Formula & Space group & Case & Functional & CBM depth below vacuum [eV] \\
\hline
trigonal Sn₃Ge & P3m1 & (112̄0) face, 9.1 Å thick hydrogen-passivated film & DFT-LDA & 4.29 \\
ZnGa2S4 & R-3m & sheet, 1 layer & revPBE+D3(BJ) & 3.83 \\